Relaxed structures from a DFT study of SiCl4 adsorbed on Si-terminated TaSi2(10-12) precovered with 6.5 CH3 per nm²

They can include metastable forms and reference structures, such as a clean host or a free molecule. Learned potentials proposed many of the starting structures, and made any amorphous part.

A slab (C10H30Si60Ta27), relaxed in rev-vdW-DF2 with the first 45 atoms held:
127
Lattice="14.3049 0 0 -4.6427 10.6756 0 0 0 25" pbc="T T F"
Si 10.787 1.638 6
Si 6.519 2.264 6.038
Si -0.298 5.197 6
Si 9.74 5.822 6.038
Si 2.923 8.755 6
Si -1.344 9.381 6.038
Si 13.721 0.529 6.488
Si 2.636 4.087 6.488
Si 5.857 7.646 6.488
Ta 8.317 0.564 6.88
Si 4.068 1.101 6.86
Ta 11.538 4.123 6.88
Si 7.289 4.66 6.86
Ta 0.454 7.681 6.88
Si 10.509 8.218 6.86
Ta 0.257 3.004 7.31
Ta 3.478 6.563 7.31
Ta 6.698 10.121 7.31
Ta 1.67 0.107 7.74
Ta 4.891 3.665 7.74
Ta 8.112 7.224 7.74
Si 9.069 3.049 7.759
Si -2.015 6.607 7.759
Si 1.205 10.166 7.759
Si 12.182 1.921 8.132
Si 1.098 5.48 8.132
Si 4.319 9.038 8.132
Si 6.761 2.045 8.581
Si 2.493 2.671 8.62
Si 9.981 5.604 8.581
Si 5.714 6.229 8.62
Si -1.103 9.162 8.581
Si 8.935 9.788 8.62
Si 9.695 0.936 9.069
Si -1.389 4.494 9.069
Si 1.831 8.053 9.069
Si 0.042 1.508 9.442
Si 3.263 5.067 9.442
Si 6.483 8.625 9.442
Ta 4.291 0.971 9.461
Ta 7.512 4.53 9.461
Ta 10.733 8.088 9.461
Ta 10.536 3.411 9.891
Ta -0.548 6.97 9.891
Ta 2.672 10.528 9.891
Si 5.063 3.467 10.313
Ta 0.877 4.092 10.28
Si 8.269 7.013 10.305
Ta 4.079 7.622 10.261
Si -2.835 10.575 10.296
Ta 11.959 0.527 10.392
Si 8.14 2.325 10.677
Si 11.401 5.866 10.695
Si 0.316 9.43 10.68
Si 12.808 3.114 11.102
Si 1.688 6.644 11.13
Si 4.933 10.213 11.174
Si 2.712 2.493 11.265
Si 5.91 6.028 11.264
Si 9.073 9.63 11.435
Si 5.645 1.385 11.774
Si 8.881 4.921 11.784
Si -2.238 8.494 11.794
Ta 0.34 1.475 11.972
Ta 3.484 4.985 11.964
Ta 6.665 8.493 11.99
Si 10.28 1.883 12.064
Si -0.719 5.471 12.132
Si 2.496 9.005 12.171
Ta 3.298 0.242 12.314
Ta 9.733 7.331 12.349
Ta 6.538 3.803 12.391
Ta 7.91 0.831 12.782
Ta 11.215 4.343 12.801
Ta 0.069 7.961 12.785
Si 1.158 4.031 12.855
Si 4.255 7.367 12.85
Si 12.329 1.187 13.161
Si 7.379 6.337 13.22
Si 4.149 2.811 13.26
Si -3.669 9.976 13.298
Si 8.857 3.13 13.549
Si 0.924 10.307 13.549
Si -2.278 6.726 13.559
Si 1.972 6.401 13.743
Si 4.823 9.562 13.735
Si -0.869 3.286 13.891
H 6.231 4.264 14.518
C 6.609 5.327 14.681
C 11.913 0.508 14.9
H 7.569 0.861 14.876
H 10.867 4.361 14.881
H -0.269 7.952 14.89
H 7.389 10.092 14.941
C 6.519 0.418 15.022
C 9.859 3.83 15.034
H 5.707 5.861 15.02
C -1.26 7.396 15.046
C 3.621 2.453 15.083
H 10.877 0.76 15.168
H 2.586 2.804 15.212
C -3.9 9.711 15.188
H 3.656 1.39 15.361
H 5.951 1.237 15.48
H 7.324 5.233 15.51
H 10.001 8.729 15.474
H 12.587 0.959 15.642
H 9.285 4.584 15.588
C 2.304 6.051 15.601
H -1.848 8.099 15.649
C 4.787 9.118 15.618
H 9.733 10.493 15.566
H 10.121 2.995 15.702
H 3.137 5.346 15.745
H -0.969 6.532 15.663
H -2.923 9.859 15.677
H 4.267 3.018 15.776
C -0.509 3.197 15.772
H 2.062 10.302 15.764
H 5.576 8.388 15.857
H 3.816 8.67 15.877
H 0.228 2.417 16.02
H -0.097 4.165 16.098
H 1.407 5.631 16.084
H 2.546 6.994 16.117
H 4.929 10.009 16.247
H 12.877 3.014 16.35

A slab (C10H30Si60Ta27), relaxed in rev-vdW-DF2 with the first 45 atoms held:
127
Lattice="14.3049 0 0 -4.6427 10.6756 0 0 0 25" pbc="T T F"
Si 10.787 1.638 6
Si 6.519 2.264 6.038
Si -0.298 5.197 6
Si 9.74 5.822 6.038
Si 2.923 8.755 6
Si -1.344 9.381 6.038
Si 13.721 0.529 6.488
Si 2.636 4.087 6.488
Si 5.857 7.646 6.488
Ta 8.317 0.564 6.88
Si 4.068 1.101 6.86
Ta 11.538 4.123 6.88
Si 7.289 4.66 6.86
Ta 0.454 7.681 6.88
Si 10.509 8.218 6.86
Ta 0.257 3.004 7.31
Ta 3.478 6.563 7.31
Ta 6.698 10.121 7.31
Ta 1.67 0.107 7.74
Ta 4.891 3.665 7.74
Ta 8.112 7.224 7.74
Si 9.069 3.049 7.759
Si -2.015 6.607 7.759
Si 1.205 10.166 7.759
Si 12.182 1.921 8.132
Si 1.098 5.48 8.132
Si 4.319 9.038 8.132
Si 6.761 2.045 8.581
Si 2.493 2.671 8.62
Si 9.981 5.604 8.581
Si 5.714 6.229 8.62
Si -1.103 9.162 8.581
Si 8.935 9.788 8.62
Si 9.695 0.936 9.069
Si -1.389 4.494 9.069
Si 1.831 8.053 9.069
Si 0.042 1.508 9.442
Si 3.263 5.067 9.442
Si 6.483 8.625 9.442
Ta 4.291 0.971 9.461
Ta 7.512 4.53 9.461
Ta 10.733 8.088 9.461
Ta 10.536 3.411 9.891
Ta -0.548 6.97 9.891
Ta 2.672 10.528 9.891
Si 5.058 3.451 10.316
Ta 0.876 4.086 10.277
Si 8.279 7.012 10.32
Ta 4.081 7.625 10.262
Si -2.832 10.567 10.325
Ta 11.958 0.535 10.388
Si 8.133 2.332 10.681
Si 11.39 5.866 10.706
Si 0.305 9.438 10.691
Si 12.802 3.117 11.103
Si 1.699 6.641 11.125
Si 2.702 2.459 11.236
Si 4.937 10.221 11.175
Si 5.913 6.024 11.259
Si 9.092 9.6 11.323
Si 5.642 1.371 11.77
Si 8.884 4.931 11.791
Si -2.219 8.492 11.778
Ta 0.292 1.459 11.97
Ta 3.474 4.967 11.97
Ta 6.656 8.494 11.971
Si 10.263 1.888 12.056
Si -0.699 5.449 12.112
Si 2.508 8.997 12.155
Ta 3.303 0.244 12.405
Ta 6.533 3.803 12.407
Ta 9.743 7.354 12.419
Ta 7.913 0.831 12.78
Si 1.163 3.997 12.847
Ta 11.218 4.334 12.817
Si 4.253 7.353 12.847
Ta 0.087 7.947 12.783
Si 12.295 1.29 13.19
Si 4.148 2.793 13.204
Si 7.373 6.352 13.228
Si -3.716 9.94 13.218
Si -2.212 6.697 13.536
Si 0.97 10.278 13.549
Si 8.847 3.135 13.557
Si 1.961 6.359 13.745
Si 4.803 9.537 13.729
Si -0.855 3.323 13.917
H 6.244 4.287 14.535
H 3.024 0.785 14.568
H 9.553 7.869 14.565
C 3.368 1.858 14.705
C 6.604 5.358 14.694
C 9.896 8.945 14.718
C 11.871 0.595 14.925
H 7.6 0.835 14.877
H 10.865 4.369 14.889
H -0.226 7.917 14.883
H 7.143 10.176 14.902
C 6.551 0.39 15.029
H 2.451 2.39 15.003
C 9.845 3.855 15.036
H 5.69 5.88 15.02
C -1.248 7.416 15.037
H 8.999 9.447 15.099
H 10.91 0.994 15.281
H 5.989 1.213 15.488
H 7.308 5.274 15.534
H -3.668 8.869 15.526
H 12.666 0.87 15.635
H 4.066 1.811 15.553
H 9.272 4.632 15.56
C 2.305 5.978 15.597
H -1.818 8.179 15.582
C 4.779 9.113 15.617
H 10.086 3.039 15.733
H 2.91 5.065 15.714
H -1.003 6.582 15.713
C -0.496 3.22 15.796
H 2.101 10.281 15.774
H 5.537 8.349 15.852
H 3.793 8.715 15.9
H 0.196 2.397 16.037
H -0.028 4.16 16.126
H 2.853 6.818 16.052
H 1.364 5.854 16.155
H 4.976 10.004 16.231
H 12.883 3.079 16.373

A slab (C10H30Si60Ta27), relaxed in rev-vdW-DF2 with the first 45 atoms held:
127
Lattice="14.3049 0 0 -4.6427 10.6756 0 0 0 25" pbc="T T F"
Si 10.787 1.638 6
Si 6.519 2.264 6.038
Si -0.298 5.197 6
Si 9.74 5.822 6.038
Si 2.923 8.755 6
Si -1.344 9.381 6.038
Si 13.721 0.529 6.488
Si 2.636 4.087 6.488
Si 5.857 7.646 6.488
Ta 8.317 0.564 6.88
Si 4.068 1.101 6.86
Ta 11.538 4.123 6.88
Si 7.289 4.66 6.86
Ta 0.454 7.681 6.88
Si 10.509 8.218 6.86
Ta 0.257 3.004 7.31
Ta 3.478 6.563 7.31
Ta 6.698 10.121 7.31
Ta 1.67 0.107 7.74
Ta 4.891 3.665 7.74
Ta 8.112 7.224 7.74
Si 9.069 3.049 7.759
Si -2.015 6.607 7.759
Si 1.205 10.166 7.759
Si 12.182 1.921 8.132
Si 1.098 5.48 8.132
Si 4.319 9.038 8.132
Si 6.761 2.045 8.581
Si 2.493 2.671 8.62
Si 9.981 5.604 8.581
Si 5.714 6.229 8.62
Si -1.103 9.162 8.581
Si 8.935 9.788 8.62
Si 9.695 0.936 9.069
Si -1.389 4.494 9.069
Si 1.831 8.053 9.069
Si 0.042 1.508 9.442
Si 3.263 5.067 9.442
Si 6.483 8.625 9.442
Ta 4.291 0.971 9.461
Ta 7.512 4.53 9.461
Ta 10.733 8.088 9.461
Ta 10.536 3.411 9.891
Ta -0.548 6.97 9.891
Ta 2.672 10.528 9.891
Si 5.064 3.467 10.314
Ta 0.874 4.093 10.272
Si 8.268 7.009 10.304
Ta 4.077 7.621 10.258
Si -2.827 10.573 10.291
Ta 11.952 0.512 10.37
Si 8.17 2.322 10.688
Si 11.404 5.88 10.678
Si 0.318 9.431 10.679
Si 12.796 3.092 11.127
Si 1.684 6.641 11.133
Si 4.919 10.211 11.158
Si 2.691 2.492 11.278
Si 5.904 6.033 11.264
Si 9.115 9.61 11.365
Si 5.654 1.386 11.77
Si 8.869 4.926 11.774
Si -2.228 8.492 11.791
Ta 0.314 1.451 11.978
Ta 3.479 4.984 11.969
Ta 6.688 8.533 11.997
Si 10.364 1.878 12.149
Si -0.729 5.464 12.147
Si 2.503 9.005 12.175
Ta 3.303 0.243 12.309
Ta 9.74 7.339 12.347
Ta 6.533 3.808 12.391
Ta 7.924 0.834 12.782
Ta 11.183 4.399 12.771
Si 4.266 7.364 12.844
Ta 0.077 7.965 12.788
Si 1.12 4.001 12.859
Si 12.339 0.586 13.08
Si 7.374 6.345 13.205
Si 4.144 2.801 13.259
Si -3.675 9.954 13.292
Si 8.872 3.141 13.539
Si 0.934 10.314 13.548
Si -2.271 6.734 13.566
Si 1.932 6.352 13.741
Si 4.817 9.562 13.735
Si -1.013 3.076 13.76
H 6.232 4.28 14.52
C 6.612 5.343 14.676
H 7.571 0.882 14.874
H 10.858 4.389 14.866
H -0.27 7.97 14.898
C 12.007 0.271 14.95
C 6.522 0.436 15.02
C 9.857 3.851 15.029
H 5.714 5.88 15.018
C 3.609 2.45 15.083
C -1.232 7.366 15.055
H 11.002 0.636 15.209
H 2.57 2.792 15.205
C -3.829 9.718 15.193
H 7.42 9.872 15.171
H 3.653 1.389 15.367
H 5.95 1.257 15.468
H 7.333 5.253 15.5
H 9.946 8.809 15.511
H 12.74 0.796 15.572
H 9.278 4.593 15.596
C 2.27 5.998 15.598
H -0.899 6.484 15.62
C 4.737 9.106 15.613
H -2.812 9.712 15.613
H -4.343 10.594 15.61
H 10.134 3.014 15.688
C -0.649 3.055 15.652
H 3.148 5.35 15.734
H -1.825 8.017 15.707
H 4.246 3.025 15.776
H 3.762 8.65 15.84
H 2.064 10.328 15.769
H 0.135 2.336 15.937
H -0.296 4.064 15.922
H 5.524 8.379 15.87
H 1.401 5.502 16.06
H 2.44 6.944 16.136
H 12.751 2.853 16.245
H 4.857 9.994 16.251

A slab (C10H30Si60Ta27), relaxed in rev-vdW-DF2 with the first 45 atoms held:
127
Lattice="14.3049 0 0 -4.6427 10.6756 0 0 0 25" pbc="T T F"
Si 10.787 1.638 6
Si 6.519 2.264 6.038
Si -0.298 5.197 6
Si 9.74 5.822 6.038
Si 2.923 8.755 6
Si -1.344 9.381 6.038
Si 13.721 0.529 6.488
Si 2.636 4.087 6.488
Si 5.857 7.646 6.488
Ta 8.317 0.564 6.88
Si 4.068 1.101 6.86
Ta 11.538 4.123 6.88
Si 7.289 4.66 6.86
Ta 0.454 7.681 6.88
Si 10.509 8.218 6.86
Ta 0.257 3.004 7.31
Ta 3.478 6.563 7.31
Ta 6.698 10.121 7.31
Ta 1.67 0.107 7.74
Ta 4.891 3.665 7.74
Ta 8.112 7.224 7.74
Si 9.069 3.049 7.759
Si -2.015 6.607 7.759
Si 1.205 10.166 7.759
Si 12.182 1.921 8.132
Si 1.098 5.48 8.132
Si 4.319 9.038 8.132
Si 6.761 2.045 8.581
Si 2.493 2.671 8.62
Si 9.981 5.604 8.581
Si 5.714 6.229 8.62
Si -1.103 9.162 8.581
Si 8.935 9.788 8.62
Si 9.695 0.936 9.069
Si -1.389 4.494 9.069
Si 1.831 8.053 9.069
Si 0.042 1.508 9.442
Si 3.263 5.067 9.442
Si 6.483 8.625 9.442
Ta 4.291 0.971 9.461
Ta 7.512 4.53 9.461
Ta 10.733 8.088 9.461
Ta 10.536 3.411 9.891
Ta -0.548 6.97 9.891
Ta 2.672 10.528 9.891
Si 5.061 3.464 10.313
Ta 0.878 4.088 10.283
Si 8.279 7.013 10.32
Ta 4.08 7.626 10.261
Si -2.838 10.562 10.302
Ta 11.956 0.53 10.388
Si 8.134 2.328 10.677
Si 11.391 5.863 10.705
Si 0.314 9.437 10.683
Si 12.81 3.11 11.098
Si 1.698 6.641 11.123
Si 4.931 10.221 11.178
Si 2.708 2.481 11.276
Si 5.916 6.031 11.253
Si 9.088 9.6 11.336
Si 5.634 1.381 11.778
Si 8.889 4.933 11.788
Si -2.226 8.478 11.775
Ta 0.323 1.46 11.988
Ta 3.489 4.98 11.961
Ta 6.653 8.496 11.974
Si 10.263 1.885 12.054
Si -0.698 5.451 12.108
Si 2.495 9.008 12.169
Ta 3.29 0.228 12.335
Ta 6.536 3.809 12.392
Ta 9.741 7.349 12.419
Ta 7.903 0.837 12.784
Ta 11.224 4.327 12.814
Si 4.254 7.364 12.847
Ta 0.083 7.952 12.775
Si 1.171 4.018 12.86
Si 12.306 1.264 13.176
Si 7.371 6.348 13.226
Si -3.698 9.931 13.214
Si 4.153 2.815 13.268
Si -2.21 6.689 13.536
Si 8.85 3.138 13.55
Si 0.919 10.304 13.554
Si 1.979 6.392 13.741
Si 4.788 9.55 13.731
Si -0.853 3.312 13.914
H 6.242 4.273 14.515
H 9.55 7.87 14.57
C 6.6 5.343 14.687
C 9.917 8.938 14.717
C 11.888 0.568 14.912
H 7.564 0.864 14.877
H 10.871 4.359 14.887
H -0.224 7.914 14.878
H 7.152 10.149 14.888
C 6.514 0.422 15.024
C 9.848 3.852 15.033
H 5.686 5.862 15.015
C -1.24 7.403 15.037
C 3.632 2.466 15.095
H 9.035 9.459 15.106
H 2.601 2.827 15.23
H 10.932 0.974 15.276
H 3.657 1.403 15.374
H 5.945 1.242 15.477
H 7.304 5.252 15.526
H -3.639 8.855 15.515
H 12.69 0.836 15.615
H 9.278 4.631 15.557
C 2.309 6.046 15.6
H -1.809 8.155 15.596
C 4.769 9.125 15.618
H 10.083 3.033 15.729
H 3.118 5.315 15.746
H -0.981 6.565 15.702
H 4.287 3.027 15.783
C -0.505 3.197 15.794
H 2.057 10.311 15.771
H 5.529 8.362 15.853
H 3.785 8.724 15.903
H 0.233 2.415 16.028
H -0.1 4.16 16.142
H 1.402 5.664 16.092
H 2.588 6.985 16.104
H 4.964 10.017 16.232
H 12.878 2.996 16.36

A slab (C10Cl4H30Si61Ta27), relaxed in rev-vdW-DF2 with the first 45 atoms held:
132
Lattice="14.3049 0 0 -4.6427 10.6756 0 0 0 27.5" pbc="T T F"
Si 10.787 1.638 6
Si 6.519 2.264 6.038
Si -0.298 5.197 6
Si 9.74 5.822 6.038
Si 2.923 8.755 6
Si -1.344 9.381 6.038
Si 13.721 0.529 6.488
Si 2.636 4.087 6.488
Si 5.857 7.646 6.488
Ta 8.317 0.564 6.88
Si 4.068 1.101 6.86
Ta 11.538 4.123 6.88
Si 7.289 4.66 6.86
Ta 0.454 7.681 6.88
Si 10.509 8.218 6.86
Ta 0.257 3.004 7.31
Ta 3.478 6.563 7.31
Ta 6.698 10.121 7.31
Ta 1.67 0.107 7.74
Ta 4.891 3.665 7.74
Ta 8.112 7.224 7.74
Si 9.069 3.049 7.759
Si -2.015 6.607 7.759
Si 1.205 10.166 7.759
Si 12.182 1.921 8.132
Si 1.098 5.48 8.132
Si 4.319 9.038 8.132
Si 6.761 2.045 8.581
Si 2.493 2.671 8.62
Si 9.981 5.604 8.581
Si 5.714 6.229 8.62
Si -1.103 9.162 8.581
Si 8.935 9.788 8.62
Si 9.695 0.936 9.069
Si -1.389 4.494 9.069
Si 1.831 8.053 9.069
Si 0.042 1.508 9.442
Si 3.263 5.067 9.442
Si 6.483 8.625 9.442
Ta 4.291 0.971 9.461
Ta 7.512 4.53 9.461
Ta 10.733 8.088 9.461
Ta 10.536 3.411 9.891
Ta -0.548 6.97 9.891
Ta 2.672 10.528 9.891
Si 5.062 3.467 10.313
Ta 0.878 4.092 10.281
Si 8.27 7.014 10.303
Ta 4.078 7.623 10.262
Si -2.836 10.576 10.298
Ta 11.959 0.529 10.393
Si 8.139 2.325 10.677
Si 11.402 5.865 10.695
Si 0.316 9.431 10.68
Si 12.808 3.115 11.101
Si 1.688 6.645 11.129
Si 4.933 10.214 11.176
Si 2.713 2.492 11.266
Si 5.908 6.027 11.258
Si 9.072 9.632 11.439
Si 5.644 1.385 11.775
Si 8.883 4.92 11.782
Si -2.24 8.495 11.795
Ta 0.339 1.476 11.974
Ta 3.484 4.986 11.964
Ta 6.664 8.493 11.989
Si 10.276 1.884 12.061
Si -0.718 5.47 12.132
Si 2.496 9.005 12.172
Ta 3.298 0.242 12.315
Ta 9.732 7.331 12.348
Ta 6.538 3.805 12.39
Ta 7.911 0.832 12.785
Ta 11.218 4.34 12.803
Ta 0.068 7.961 12.785
Si 1.162 4.032 12.855
Si 4.256 7.369 12.852
Si 12.326 1.221 13.169
Si 7.378 6.336 13.209
Si 4.151 2.813 13.264
Si -3.67 9.977 13.3
Si 8.856 3.131 13.553
Si -2.279 6.727 13.557
Si 0.925 10.307 13.55
Si 1.969 6.402 13.741
Si 4.831 9.564 13.738
Si -0.859 3.303 13.901
H 6.213 4.25 14.49
C 6.608 5.31 14.65
C 11.899 0.545 14.908
H 7.569 0.861 14.88
H 10.877 4.358 14.878
H -0.268 7.947 14.89
H 7.37 10.128 14.948
C 6.52 0.417 15.025
C 9.862 3.838 15.031
H 5.717 5.848 15.012
C -1.265 7.402 15.046
C 3.632 2.462 15.092
H 10.862 0.8 15.171
H 2.593 2.802 15.223
C -3.917 9.691 15.186
H 3.678 1.401 15.376
H 5.95 1.236 15.482
H 7.339 5.199 15.46
H 10.021 8.691 15.458
H 9.295 4.605 15.576
C 2.293 6.053 15.6
H -1.85 8.114 15.639
C 4.8 9.118 15.621
H 9.675 10.438 15.558
H 12.571 0.991 15.654
H 10.113 3.011 15.712
H 3.043 5.263 15.744
H -0.984 6.541 15.671
H -2.957 9.877 15.693
H 4.275 3.038 15.78
C -0.493 3.213 15.781
H 2.062 10.301 15.766
H 5.577 8.371 15.854
H 3.822 8.692 15.888
H 0.219 2.41 16.026
H -0.045 4.167 16.101
H 1.363 5.75 16.107
H 2.651 6.973 16.087
H 4.967 10.005 16.25
H 12.891 3.063 16.365
Cl 7.249 3.184 17.715
Cl 8.295 6.345 17.912
Cl 5.048 5.643 18.119
Si 6.918 4.999 18.591
Cl 7.099 4.816 20.609

A slab (C10Cl4H30Si61Ta27), relaxed in rev-vdW-DF2 with the first 45 atoms held:
132
Lattice="14.3049 0 0 -4.6427 10.6756 0 0 0 27.5" pbc="T T F"
Si 10.787 1.638 6
Si 6.519 2.264 6.038
Si -0.298 5.197 6
Si 9.74 5.822 6.038
Si 2.923 8.755 6
Si -1.344 9.381 6.038
Si 13.721 0.529 6.488
Si 2.636 4.087 6.488
Si 5.857 7.646 6.488
Ta 8.317 0.564 6.88
Si 4.068 1.101 6.86
Ta 11.538 4.123 6.88
Si 7.289 4.66 6.86
Ta 0.454 7.681 6.88
Si 10.509 8.218 6.86
Ta 0.257 3.004 7.31
Ta 3.478 6.563 7.31
Ta 6.698 10.121 7.31
Ta 1.67 0.107 7.74
Ta 4.891 3.665 7.74
Ta 8.112 7.224 7.74
Si 9.069 3.049 7.759
Si -2.015 6.607 7.759
Si 1.205 10.166 7.759
Si 12.182 1.921 8.132
Si 1.098 5.48 8.132
Si 4.319 9.038 8.132
Si 6.761 2.045 8.581
Si 2.493 2.671 8.62
Si 9.981 5.604 8.581
Si 5.714 6.229 8.62
Si -1.103 9.162 8.581
Si 8.935 9.788 8.62
Si 9.695 0.936 9.069
Si -1.389 4.494 9.069
Si 1.831 8.053 9.069
Si 0.042 1.508 9.442
Si 3.263 5.067 9.442
Si 6.483 8.625 9.442
Ta 4.291 0.971 9.461
Ta 7.512 4.53 9.461
Ta 10.733 8.088 9.461
Ta 10.536 3.411 9.891
Ta -0.548 6.97 9.891
Ta 2.672 10.528 9.891
Si 5.059 3.452 10.314
Ta 0.875 4.09 10.275
Si 8.27 7.013 10.304
Ta 4.079 7.623 10.261
Si -2.83 10.581 10.325
Ta 11.962 0.534 10.392
Si 8.137 2.33 10.681
Si 11.401 5.867 10.698
Si 0.306 9.434 10.69
Si 12.8 3.122 11.105
Si 1.692 6.644 11.13
Si 2.706 2.467 11.227
Si 4.941 10.215 11.173
Si 5.908 6.021 11.269
Si 9.076 9.63 11.421
Si 5.647 1.373 11.77
Si 8.877 4.919 11.789
Si -2.226 8.504 11.791
Ta 0.307 1.476 11.959
Ta 3.473 4.972 11.969
Ta 6.666 8.487 11.984
Si 10.274 1.888 12.061
Si -0.719 5.468 12.137
Si 2.509 8.998 12.158
Ta 9.737 7.334 12.348
Ta 3.304 0.255 12.396
Ta 6.534 3.797 12.405
Ta 7.919 0.828 12.778
Si 1.158 4.014 12.841
Ta 11.215 4.345 12.81
Si 4.257 7.362 12.849
Ta 0.078 7.952 12.793
Si 12.313 1.292 13.196
Si 4.146 2.796 13.194
Si 7.381 6.342 13.224
Si -3.703 9.984 13.309
Si 8.852 3.131 13.557
Si -2.28 6.74 13.563
Si 0.972 10.281 13.55
Si 1.971 6.37 13.746
Si 4.845 9.559 13.73
Si -0.852 3.341 13.92
H 6.233 4.277 14.537
H 3.035 0.78 14.558
C 3.366 1.859 14.69
C 6.607 5.342 14.688
C 11.872 0.615 14.93
H 7.601 0.839 14.875
H 10.861 4.375 14.886
H -0.193 7.888 14.874
H 7.238 10.193 14.934
C 6.553 0.394 15.029
H 2.445 2.383 14.989
C 9.848 3.851 15.037
H 5.703 5.876 15.018
C -1.234 7.422 15.029
H 10.868 0.951 15.229
H 9.127 9.293 15.231
C -4.149 9.67 15.15
H 5.991 1.215 15.49
H 4.068 1.821 15.534
H 7.319 5.257 15.522
H 9.273 4.62 15.569
C 2.339 5.949 15.585
H -1.766 8.198 15.593
H -3.493 8.932 15.627
C 4.79 9.121 15.615
H 12.609 0.966 15.666
H 10.101 3.032 15.726
H 2.89 4.999 15.668
H -1.009 6.571 15.691
H -4.078 10.616 15.713
C -0.486 3.273 15.8
H 2.101 10.283 15.773
H 5.549 8.361 15.86
H 3.799 8.715 15.873
H 2.956 6.745 16.032
H 0.217 2.465 16.058
H -0.03 4.226 16.11
H 1.411 5.876 16.174
H 4.966 10.008 16.241
H 12.896 3.132 16.382
Cl -1.405 10.561 17.624
Cl 1.121 8.431 17.95
Si -0.65 9.04 18.75
Cl -1.962 7.482 18.756
Cl -0.354 9.687 20.656

A slab (C10Cl4H30Si61Ta27), relaxed in rev-vdW-DF2 with the first 45 atoms held:
132
Lattice="14.3049 0 0 -4.6427 10.6756 0 0 0 27.5" pbc="T T F"
Si 10.787 1.638 6
Si 6.519 2.264 6.038
Si -0.298 5.197 6
Si 9.74 5.822 6.038
Si 2.923 8.755 6
Si -1.344 9.381 6.038
Si 13.721 0.529 6.488
Si 2.636 4.087 6.488
Si 5.857 7.646 6.488
Ta 8.317 0.564 6.88
Si 4.068 1.101 6.86
Ta 11.538 4.123 6.88
Si 7.289 4.66 6.86
Ta 0.454 7.681 6.88
Si 10.509 8.218 6.86
Ta 0.257 3.004 7.31
Ta 3.478 6.563 7.31
Ta 6.698 10.121 7.31
Ta 1.67 0.107 7.74
Ta 4.891 3.665 7.74
Ta 8.112 7.224 7.74
Si 9.069 3.049 7.759
Si -2.015 6.607 7.759
Si 1.205 10.166 7.759
Si 12.182 1.921 8.132
Si 1.098 5.48 8.132
Si 4.319 9.038 8.132
Si 6.761 2.045 8.581
Si 2.493 2.671 8.62
Si 9.981 5.604 8.581
Si 5.714 6.229 8.62
Si -1.103 9.162 8.581
Si 8.935 9.788 8.62
Si 9.695 0.936 9.069
Si -1.389 4.494 9.069
Si 1.831 8.053 9.069
Si 0.042 1.508 9.442
Si 3.263 5.067 9.442
Si 6.483 8.625 9.442
Ta 4.291 0.971 9.461
Ta 7.512 4.53 9.461
Ta 10.733 8.088 9.461
Ta 10.536 3.411 9.891
Ta -0.548 6.97 9.891
Ta 2.672 10.528 9.891
Si 5.063 3.467 10.314
Ta 0.874 4.093 10.272
Si 8.268 7.009 10.305
Ta 4.077 7.621 10.258
Si -2.828 10.573 10.291
Ta 11.952 0.513 10.37
Si 8.17 2.322 10.687
Si 11.404 5.879 10.679
Si 0.318 9.431 10.677
Si 12.795 3.093 11.129
Si 1.684 6.641 11.132
Si 4.92 10.21 11.157
Si 2.689 2.492 11.278
Si 5.904 6.033 11.263
Si 9.115 9.609 11.365
Si 5.655 1.386 11.768
Si 8.869 4.926 11.773
Si -2.228 8.492 11.79
Ta 0.312 1.451 11.979
Ta 3.478 4.983 11.969
Ta 6.688 8.532 11.999
Si 10.365 1.879 12.148
Si -0.73 5.465 12.148
Si 2.504 9.005 12.176
Ta 3.304 0.244 12.307
Ta 9.739 7.339 12.349
Ta 6.532 3.808 12.389
Ta 7.924 0.834 12.78
Ta 11.182 4.401 12.774
Si 4.267 7.362 12.843
Ta 0.078 7.966 12.786
Si 1.119 4.002 12.859
Si 12.336 0.582 13.083
Si 7.373 6.343 13.207
Si 4.143 2.799 13.259
Si -3.671 9.956 13.287
Si 8.871 3.14 13.537
Si 0.933 10.316 13.546
Si -2.268 6.737 13.569
Si 1.933 6.354 13.74
Si 4.813 9.561 13.734
Si -1.014 3.077 13.763
H 6.215 4.268 14.501
C 6.608 5.325 14.667
H 7.571 0.881 14.874
H 10.849 4.395 14.867
H -0.255 7.984 14.882
C 11.993 0.281 14.955
C 6.52 0.442 15.018
C 9.848 3.853 15.027
H 5.714 5.865 15.018
C -1.223 7.389 15.045
C 3.61 2.461 15.086
H 10.986 0.65 15.204
H 2.568 2.793 15.204
C -3.817 9.691 15.183
H 7.403 9.885 15.183
H 3.664 1.402 15.38
H 5.95 1.268 15.46
H 7.328 5.218 15.489
H 10.062 8.723 15.479
H 12.722 0.81 15.58
H 9.267 4.597 15.587
C 2.264 6.004 15.599
H -0.893 6.516 15.628
C 4.716 9.097 15.609
H -2.81 9.795 15.616
H -4.435 10.493 15.609
H 10.125 3.021 15.692
C -0.652 3.057 15.656
H 3.166 5.39 15.742
H -1.811 8.056 15.686
H 4.24 3.049 15.774
H 3.724 8.677 15.833
H 2.054 10.337 15.772
H 0.124 2.331 15.945
H -0.292 4.064 15.924
H 5.471 8.335 15.859
H 1.412 5.47 16.048
H 2.391 6.952 16.144
H 12.743 2.865 16.247
H 4.873 9.973 16.256
Cl 7.967 7.551 17.302
Cl 10.957 6.157 17.717
Si 9.558 7.375 18.564
Cl -3.936 9.21 18.902
Cl 8.936 6.565 20.324
